Relaxed structures from a DFT study of Sc on Hf's site next to a vacancy of O in HfO2 (Pca21)

They can include metastable forms and reference structures, such as a clean host or a free molecule. Learned potentials proposed many of the starting structures, and made any amorphous part.

A periodic cell (Hf47O95Sc, charge -1), relaxed in DD-r2SCAN (21.2% exact exchange):
143
Lattice="-5.2256 -10.0338 5.043 -5.2256 5.0169 -10.086 5.2256 -5.0169 -10.086" pbc="T T T"
Hf -0.165 -1.174 -17.647
O -1.396 -4.82 -16.403
O -1.395 0.191 -16.385
O -0.69 -2.154 -15.825
Hf -2.44 -6.189 -15.131
Hf 0.175 -3.853 -15.128
Hf -2.44 -1.173 -15.126
O -3.832 -5.22 -13.871
O -1.218 -4.822 -13.872
O -3.822 -0.193 -13.868
O -1.213 0.191 -13.867
O -4.535 -7.883 -13.308
O -1.933 -7.165 -13.307
O -4.524 -2.869 -13.326
O 0.7 -2.856 -13.312
O -1.915 -2.155 -13.307
Hf -2.781 -8.863 -12.604
Hf -5.394 -6.187 -12.605
Hf -0.167 -6.189 -12.603
Hf -2.788 -3.849 -12.606
Hf 2.445 -3.849 -12.602
Hf -0.164 -1.168 -12.602
Hf -2.775 1.168 -12.603
O -4.012 -5.208 -11.351
O -3.981 -0.2 -11.354
O -4.008 -10.224 -11.344
O -1.396 -9.837 -11.348
O 1.213 -5.207 -11.344
O -1.401 -4.815 -11.334
O 3.826 -4.826 -11.346
O -1.383 0.198 -11.346
O -3.312 -7.873 -10.788
O -5.919 -7.174 -10.787
O -0.706 -7.171 -10.789
O -3.307 -2.863 -10.79
O 1.914 -2.862 -10.784
O -5.931 -2.159 -10.784
O -0.693 -2.156 -10.789
O -3.303 2.157 -10.791
Hf -2.438 -11.199 -10.083
Hf -5.054 -8.864 -10.077
Hf 0.178 -8.866 -10.083
Hf -2.446 -6.183 -10.08
Hf 2.778 -6.188 -10.07
Hf 0.166 -3.85 -10.073
Hf -5.064 -3.835 -10.089
Hf -2.444 -1.167 -10.088
Hf -5.058 1.157 -10.118
O -6.45 0.201 -8.857
O -3.826 -10.222 -8.821
O -1.217 -9.84 -8.822
O -3.833 -5.209 -8.829
O 1.391 -5.209 -8.816
O -6.446 -4.821 -8.828
O -1.219 -4.823 -8.797
O 4.011 -4.822 -8.818
O -3.835 -0.194 -8.834
O -1.219 0.194 -8.824
O -1.917 -12.189 -8.267
O -4.531 -7.876 -8.258
O -7.145 -7.17 -8.266
O -1.925 -7.17 -8.269
O -4.528 -2.859 -8.275
O 0.699 -2.857 -8.266
O -1.917 -2.159 -8.273
O -7.148 -2.149 -8.274
O -4.533 2.155 -8.277
O 0.683 -7.885 -8.243
O 3.303 -7.164 -8.243
Hf -0.166 -11.204 -7.564
Hf 2.441 -8.87 -7.571
Hf -5.392 -6.174 -7.557
Hf -8.007 -3.846 -7.564
Hf -2.79 -3.848 -7.555
Hf -5.402 -1.169 -7.571
Hf -0.176 -1.171 -7.553
Hf -2.785 1.17 -7.564
Hf -2.778 -8.859 -7.546
Hf -0.173 -6.2 -7.545
Hf 2.437 -3.847 -7.545
O -4.005 -10.233 -6.3
O 1.22 -10.231 -6.305
O -1.395 -9.858 -6.304
O -9.234 -5.212 -6.303
O -4.007 -5.202 -6.312
O 1.21 -5.22 -6.296
O -6.623 -4.825 -6.304
O -4.017 -0.185 -6.311
O -1.398 0.191 -6.3
O -1.401 -4.8 -6.233
O -0.706 -7.203 -5.774
O -3.321 -2.842 -5.775
O -5.929 -2.157 -5.757
O -0.688 -2.163 -5.753
O -3.31 2.164 -5.752
O -0.697 -12.197 -5.742
O -3.295 -7.892 -5.725
O 1.924 -7.884 -5.744
O -5.916 -7.17 -5.744
O -8.537 -2.862 -5.745
O 1.921 -2.878 -5.724
Hf 0.168 -13.892 -5.042
Hf -2.445 -11.205 -5.035
Hf -5.048 -8.86 -5.035
Hf 0.173 -8.868 -5.043
Hf -7.665 -6.184 -5.038
Hf -2.43 -6.169 -4.991
Hf 0.134 -3.888 -5.013
Hf -5.033 -3.841 -5.02
Hf -2.432 -1.19 -5.021
O -3.829 -10.225 -3.778
O -1.219 -9.837 -3.782
O -9.053 -5.21 -3.78
O -3.812 -5.201 -3.788
O -6.441 -4.819 -3.781
O -3.825 -0.181 -3.783
O -1.217 0.204 -3.777
O -1.886 -2.174 -3.264
O -1.921 -12.19 -3.215
O -4.525 -7.874 -3.219
O -7.136 -7.171 -3.223
O -1.912 -7.15 -3.203
O 0.676 -2.898 -3.197
O -4.552 -2.825 -3.249
Hf -0.161 -6.156 -2.572
Hf -2.78 -8.859 -2.513
Hf -5.371 -6.166 -2.519
Sc -2.824 -3.803 -2.466
Hf -0.187 -1.188 -2.519
O -4.007 -10.226 -1.262
O -1.399 -9.846 -1.263
O -1.358 -4.822 -1.34
O -4.017 -5.219 -1.242
O -3.311 -7.877 -0.702
O -5.923 -7.173 -0.701
O -0.697 -2.148 -0.689
O -3.326 -2.849 -0.628
Hf -2.449 -11.209 0.004
Hf -5.058 -8.864 0.004
Hf -2.431 -6.161 -0.045
O -3.835 -10.239 1.26
O -3.829 -5.217 1.263
O -4.534 -7.886 1.824

A periodic cell (Hf47O95Sc, charge +1), relaxed in r2SCAN:
143
Lattice="-5.2462 -10.0603 5.0588 -5.2462 5.0301 -10.1176 5.2462 -5.0301 -10.1176" pbc="T T T"
Hf -0.173 -1.193 -17.671
O -1.43 -4.854 -16.435
O -1.41 0.187 -16.413
O -0.712 -2.181 -15.869
Hf -2.476 -6.232 -15.18
Hf 0.166 -3.87 -15.167
Hf -2.456 -1.181 -15.161
Sc -4.975 -9.089 -15.051
O -3.86 -5.242 -13.917
O -1.23 -4.834 -13.912
O -3.836 -0.192 -13.907
O -1.209 0.189 -13.896
O -1.919 -7.198 -13.366
O -4.55 -2.872 -13.371
O 0.717 -2.862 -13.352
O -4.526 -7.902 -13.317
O -1.926 -2.166 -13.336
Hf -0.166 -6.187 -12.655
Hf 2.481 -3.856 -12.661
Hf -2.798 -8.875 -12.623
Hf -5.411 -6.219 -12.639
Hf -2.793 -3.867 -12.645
Hf -0.172 -1.178 -12.637
Hf -2.791 1.172 -12.634
O -1.407 -9.86 -11.369
O -4.026 -5.229 -11.382
O 1.241 -5.198 -11.385
O -1.396 -4.824 -11.383
O 3.889 -4.78 -11.373
O -4.031 -0.202 -11.378
O -1.421 0.19 -11.366
O -4.034 -10.256 -11.345
O -3.315 -7.894 -10.799
O -5.955 -7.205 -10.835
O -0.697 -7.169 -10.839
O -3.319 -2.872 -10.828
O 2.035 -2.837 -10.844
O -5.946 -2.173 -10.836
O -0.669 -2.163 -10.812
O -3.304 2.136 -10.799
Hf 0.188 -8.84 -10.158
Hf -2.464 -11.233 -10.108
Hf -5.075 -8.885 -10.096
Hf -2.451 -6.194 -10.114
Hf 2.826 -6.172 -10.121
Hf -5.078 -3.863 -10.112
Hf 0.188 -3.861 -10.117
Hf -2.458 -1.179 -10.111
Hf -5.071 1.173 -10.11
O -1.213 -9.805 -8.861
O -3.838 -5.225 -8.851
O 1.416 -5.215 -8.852
O -6.467 -4.835 -8.852
O -1.196 -4.83 -8.856
O -6.465 0.188 -8.853
O -3.821 -10.257 -8.811
O 4.027 -4.884 -8.809
O -3.846 -0.211 -8.848
O -1.232 0.186 -8.835
O -1.866 -12.218 -8.274
O -4.524 -7.903 -8.265
O 0.704 -7.896 -8.312
O -7.157 -7.202 -8.299
O -1.934 -7.193 -8.291
O 3.322 -7.21 -8.294
O -4.55 -2.874 -8.293
O 0.759 -2.814 -8.343
O -7.186 -2.164 -8.301
O -1.918 -2.181 -8.292
O -4.556 2.146 -8.279
Hf -0.101 -11.138 -7.759
Hf -2.797 -8.886 -7.551
Hf 2.464 -8.873 -7.579
Hf -5.419 -6.186 -7.597
Hf -0.171 -6.214 -7.592
Hf -2.794 -3.865 -7.578
Hf 2.479 -3.879 -7.595
Hf -8.073 -3.847 -7.555
Hf -5.43 -1.182 -7.585
Hf -0.197 -1.181 -7.56
Hf -2.805 1.166 -7.584
O 1.17 -10.264 -6.347
O -4.083 -10.226 -6.284
O -1.392 -10.209 -6.299
O -9.2 -5.295 -6.312
O -4.021 -5.247 -6.319
O 1.216 -5.237 -6.322
O -1.4 -4.861 -6.32
O -6.641 -4.812 -6.316
O -4.047 -0.204 -6.314
O -1.42 0.192 -6.309
O 1.916 -7.911 -5.757
O -0.738 -7.285 -5.819
O -5.937 -7.177 -5.777
O -3.334 -2.871 -5.768
O 1.925 -2.854 -5.801
O -8.762 -2.797 -5.805
O -5.996 -2.193 -5.773
O -0.712 -2.182 -5.771
O -3.322 2.165 -5.756
O -3.296 -7.946 -5.723
Hf -7.686 -6.21 -5.058
Hf -2.456 -6.205 -5.053
Hf -5.078 -3.869 -5.054
Hf 0.184 -3.858 -5.056
Hf -5.128 -8.856 -5.033
Hf 0.168 -8.911 -5.038
Hf -2.461 -1.181 -5.047
Hf -2.639 -11.169 -4.95
O -1.261 -9.861 -3.791
O -3.836 -5.22 -3.798
O -6.467 -4.838 -3.787
O -1.207 -4.842 -3.803
O -3.845 -0.199 -3.793
O -1.218 0.191 -3.793
O -3.897 -10.21 -3.737
O -9.068 -5.272 -3.749
O -1.847 -12.279 -3.371
O -4.55 -7.873 -3.223
O -7.158 -7.214 -3.23
O -1.92 -7.179 -3.228
O -4.547 -2.861 -3.236
O 0.713 -2.852 -3.244
O -1.912 -2.158 -3.232
Hf -2.796 -8.845 -2.491
Hf -5.422 -6.186 -2.515
Hf -0.158 -6.195 -2.53
Hf -2.785 -3.85 -2.535
Hf -0.154 -1.154 -2.511
O -1.414 -9.878 -1.261
O -4.017 -5.209 -1.273
O -1.392 -4.825 -1.27
O -4.04 -10.253 -1.244
O -3.326 -7.886 -0.699
O -5.939 -7.17 -0.678
O -3.309 -2.84 -0.72
O -0.683 -2.148 -0.699
Hf -2.463 -11.226 0.014
Hf -5.089 -8.887 0.004
Hf -2.426 -6.198 -0.014
O -3.834 -5.203 1.23
O -3.844 -10.228 1.279
O -4.564 -7.879 1.814

A periodic cell (Hf47O95Sc, net moment 1 μB), relaxed in r2SCAN:
143
Lattice="-5.2462 -10.0603 5.0588 -5.2462 5.0301 -10.1176 5.2462 -5.0301 -10.1176" pbc="T T T"
Hf -0.174 -1.167 -17.704
O -1.423 -4.847 -16.436
O -1.405 0.195 -16.426
O -0.703 -2.169 -15.877
Hf -2.47 -6.224 -15.177
Hf 0.168 -3.86 -15.168
Hf -2.451 -1.176 -15.169
Sc -5.031 -8.975 -15.116
O -3.845 -5.227 -13.913
O -1.219 -4.831 -13.907
O -3.838 -0.194 -13.907
O -1.214 0.193 -13.903
O -1.92 -7.195 -13.359
O -4.549 -2.868 -13.36
O -4.535 -7.894 -13.316
O 0.709 -2.863 -13.346
O -1.925 -2.164 -13.345
Hf -5.413 -6.217 -12.651
Hf -0.167 -6.193 -12.65
Hf -2.809 -8.883 -12.645
Hf -2.793 -3.863 -12.645
Hf 2.479 -3.856 -12.647
Hf -0.171 -1.174 -12.643
Hf -2.795 1.174 -12.638
O -4.032 -10.258 -11.364
O -1.406 -9.861 -11.38
O -4.027 -5.229 -11.382
O 1.224 -5.206 -11.382
O -1.403 -4.83 -11.38
O 3.854 -4.828 -11.39
O -4.031 -0.201 -11.378
O -1.413 0.192 -11.375
O -3.313 -7.902 -10.803
O -5.945 -7.193 -10.82
O -0.695 -7.179 -10.827
O -3.319 -2.87 -10.824
O 1.996 -2.857 -10.818
O -5.944 -2.168 -10.829
O -0.68 -2.164 -10.817
O -3.31 2.143 -10.804
Hf -2.458 -11.226 -10.117
Hf -5.075 -8.884 -10.107
Hf 0.179 -8.866 -10.137
Hf -2.454 -6.2 -10.116
Hf 2.814 -6.18 -10.119
Hf -5.079 -3.864 -10.116
Hf 0.177 -3.862 -10.115
Hf -2.455 -1.175 -10.113
Hf -5.074 1.173 -10.11
O -1.216 -9.836 -8.861
O -3.84 -5.226 -8.851
O 1.4 -5.229 -8.852
O -6.465 -4.838 -8.853
O -1.211 -4.832 -8.855
O -6.465 0.19 -8.851
O -3.832 -10.255 -8.833
O 4.008 -4.856 -8.832
O -3.841 -0.204 -8.847
O -1.221 0.19 -8.846
O -1.902 -12.209 -8.274
O -4.542 -7.9 -8.277
O 0.697 -7.902 -8.298
O -7.169 -7.195 -8.293
O -1.931 -7.191 -8.289
O 3.321 -7.206 -8.294
O -4.55 -2.871 -8.293
O 0.719 -2.852 -8.312
O -7.176 -2.167 -8.3
O -1.924 -2.171 -8.294
O -4.555 2.156 -8.284
Hf -0.14 -11.189 -7.668
Hf -2.794 -8.89 -7.571
Hf 2.457 -8.881 -7.582
Hf -5.421 -6.194 -7.591
Hf -0.171 -6.207 -7.59
Hf -8.067 -3.854 -7.565
Hf -2.795 -3.862 -7.584
Hf 2.466 -3.874 -7.595
Hf -5.425 -1.178 -7.583
Hf -0.182 -1.179 -7.577
Hf -2.801 1.173 -7.584
O 1.184 -10.261 -6.327
O -4.055 -10.243 -6.305
O -1.411 -10.007 -6.322
O -9.226 -5.274 -6.327
O -4.023 -5.236 -6.32
O 1.219 -5.232 -6.321
O -6.642 -4.817 -6.319
O -1.401 -4.845 -6.322
O -4.04 -0.196 -6.316
O -1.412 0.193 -6.319
O 1.922 -7.904 -5.76
O -5.944 -7.183 -5.769
O -0.715 -7.233 -5.788
O -3.326 -2.868 -5.767
O 1.927 -2.865 -5.774
O -8.652 -2.824 -5.801
O -5.962 -2.174 -5.764
O -0.703 -2.17 -5.77
O -3.317 2.163 -5.754
O -3.308 -7.919 -5.745
Hf -5.102 -8.87 -5.05
Hf -7.708 -6.193 -5.062
Hf -2.453 -6.202 -5.056
Hf -5.078 -3.864 -5.056
Hf 0.179 -3.855 -5.054
Hf -2.457 -1.174 -5.051
Hf -2.532 -11.199 -5.007
Hf 0.169 -8.899 -5.049
O -3.858 -10.24 -3.776
O -1.235 -9.859 -3.795
O -9.086 -5.246 -3.773
O -3.839 -5.223 -3.794
O -6.469 -4.836 -3.794
O -1.212 -4.839 -3.798
O -3.839 -0.196 -3.79
O -1.218 0.198 -3.798
O -1.911 -12.235 -3.269
O -4.551 -7.889 -3.231
O -7.168 -7.201 -3.229
O -1.924 -7.187 -3.232
O -4.548 -2.864 -3.235
O 0.702 -2.862 -3.233
O -1.919 -2.163 -3.239
Hf -2.794 -8.87 -2.514
Hf -5.424 -6.194 -2.525
Hf -0.165 -6.199 -2.528
Hf -2.789 -3.851 -2.529
Hf -0.159 -1.153 -2.513
O -4.033 -10.256 -1.263
O -1.41 -9.866 -1.263
O -4.025 -5.219 -1.266
O -1.401 -4.833 -1.265
O -3.324 -7.892 -0.708
O -5.944 -7.182 -0.694
O -3.316 -2.854 -0.712
O -0.691 -2.162 -0.701
Hf -2.455 -11.229 0.005
Hf -5.082 -8.89 -0.003
Hf -2.441 -6.203 -0.004
O -3.846 -10.243 1.262
O -3.839 -5.221 1.255
O -4.562 -7.892 1.811

A periodic cell (Hf47O95Sc, charge -1), relaxed in r2SCAN:
143
Lattice="-5.2462 -10.0603 5.0588 -5.2462 5.0301 -10.1176 5.2462 -5.0301 -10.1176" pbc="T T T"
Hf -0.166 -1.178 -17.704
O -1.406 -4.831 -16.452
O -1.405 0.194 -16.434
O -0.691 -2.16 -15.874
Hf -2.449 -6.206 -15.181
Hf 0.176 -3.863 -15.178
Hf -2.449 -1.176 -15.176
O -3.842 -5.236 -13.912
O -1.218 -4.833 -13.912
O -3.838 -0.198 -13.91
O -1.216 0.194 -13.909
O -4.544 -2.878 -13.365
O 0.7 -2.863 -13.353
O -4.554 -7.902 -13.349
O -1.942 -7.184 -13.349
O -1.925 -2.162 -13.348
Hf -2.793 -8.886 -12.646
Hf -5.416 -6.203 -12.647
Hf -0.168 -6.206 -12.645
Hf -2.799 -3.859 -12.647
Hf 2.454 -3.859 -12.644
Hf -0.166 -1.172 -12.644
Hf -2.788 1.17 -12.645
O -4.028 -10.252 -11.378
O -1.405 -9.861 -11.382
O -4.032 -5.224 -11.384
O 1.214 -5.223 -11.377
O -1.411 -4.825 -11.365
O 3.837 -4.837 -11.38
O -4 -0.203 -11.388
O -1.393 0.2 -11.38
O -3.323 -7.894 -10.82
O -5.94 -7.193 -10.82
O -0.706 -7.191 -10.822
O -3.318 -2.87 -10.823
O 1.923 -2.87 -10.816
O -5.953 -2.166 -10.816
O -0.694 -2.163 -10.821
O -3.315 2.163 -10.825
Hf -5.078 1.159 -10.154
Hf -2.447 -11.229 -10.117
Hf -5.074 -8.887 -10.111
Hf 0.181 -8.89 -10.118
Hf -2.454 -6.2 -10.113
Hf 2.79 -6.205 -10.104
Hf 0.167 -3.861 -10.106
Hf -5.083 -3.845 -10.123
Hf -2.452 -1.17 -10.122
O -3.843 -5.225 -8.854
O -6.467 -4.832 -8.854
O -3.846 -0.196 -8.86
O -6.471 0.203 -8.884
O -1.22 0.196 -8.85
O -3.838 -10.251 -8.847
O -1.217 -9.864 -8.848
O 1.402 -5.225 -8.841
O -1.219 -4.834 -8.819
O 4.031 -4.833 -8.843
O -1.927 -12.221 -8.292
O -4.552 -7.897 -8.284
O 0.684 -7.905 -8.267
O -7.176 -7.19 -8.291
O -1.934 -7.189 -8.291
O 3.315 -7.184 -8.268
O -4.547 -2.867 -8.299
O 0.7 -2.863 -8.291
O -7.178 -2.156 -8.3
O -1.926 -2.166 -8.298
O -4.552 2.161 -8.304
Hf -0.167 -11.233 -7.59
Hf -2.791 -8.884 -7.572
Hf 2.45 -8.893 -7.597
Hf -5.414 -6.19 -7.583
Hf -0.174 -6.217 -7.569
Hf -8.039 -3.856 -7.591
Hf -2.802 -3.858 -7.58
Hf 2.446 -3.857 -7.571
Hf -5.424 -1.172 -7.598
Hf -0.177 -1.173 -7.58
Hf -2.797 1.173 -7.59
O -4.026 -10.263 -6.318
O 1.221 -10.26 -6.323
O -1.404 -9.881 -6.322
O -9.275 -5.228 -6.321
O -4.027 -5.217 -6.331
O 1.211 -5.234 -6.314
O -6.654 -4.836 -6.323
O -4.038 -0.187 -6.329
O -1.408 0.195 -6.318
O -1.411 -4.808 -6.243
O -0.698 -12.229 -5.76
O 1.933 -7.904 -5.761
O -5.937 -7.189 -5.762
O -0.705 -7.22 -5.787
O -8.569 -2.869 -5.762
O -3.332 -2.849 -5.791
O -5.951 -2.163 -5.776
O -0.688 -2.167 -5.77
O -3.322 2.17 -5.769
O -3.306 -7.914 -5.743
O 1.931 -2.884 -5.741
Hf 0.169 -13.928 -5.06
Hf -2.454 -11.235 -5.053
Hf -5.068 -8.884 -5.053
Hf 0.175 -8.891 -5.061
Hf -7.695 -6.201 -5.057
Hf -2.442 -6.186 -5.009
Hf -5.053 -3.85 -5.039
Hf 0.136 -3.896 -5.033
Hf -2.44 -1.192 -5.04
O -3.839 -10.253 -3.788
O -1.219 -9.861 -3.792
O -9.084 -5.226 -3.79
O -3.822 -5.216 -3.799
O -6.462 -4.829 -3.791
O -3.835 -0.183 -3.794
O -1.218 0.208 -3.787
O -4.572 -2.831 -3.261
O -1.894 -2.18 -3.276
O -1.93 -12.222 -3.225
O -4.544 -7.893 -3.23
O -7.166 -7.191 -3.233
O -1.92 -7.168 -3.213
O 0.674 -2.908 -3.206
Hf -0.161 -6.173 -2.583
Hf -2.791 -8.882 -2.523
Hf -5.393 -6.182 -2.53
Sc -2.834 -3.815 -2.481
Hf -0.189 -1.19 -2.53
O -4.027 -10.254 -1.265
O -1.408 -9.87 -1.265
O -1.365 -4.835 -1.346
O -4.036 -5.236 -1.245
O -3.322 -7.897 -0.705
O -5.945 -7.192 -0.703
O -0.698 -2.155 -0.692
O -3.336 -2.857 -0.627
Hf -2.458 -11.238 0.001
Hf -5.078 -8.887 0.002
Hf -2.438 -6.177 -0.049
O -3.846 -10.269 1.266
O -3.839 -5.233 1.268
O -4.554 -7.906 1.83
